DFT results

## LaHfSbO6 (P312)
HSE06, of the electrons alone, at long wavelengths results
birefringence Δn: 0.112
optical index n: 1.898

## Hf3ZrO8 (P-1)
r2SCAN, of the electrons alone, at long wavelengths results
birefringence Δn: 0.087
optical index n: 2.150

## monoclinic MoAs2O7 (P2_1/c)
r2SCAN, of the electrons alone, at long wavelengths results
birefringence Δn: 0.130
optical index n: 1.879

## tetragonal Ca2Ge7O16 (P-4b2)
r2SCAN, of the electrons alone, at long wavelengths results
birefringence Δn: 0.003
optical index n: 1.817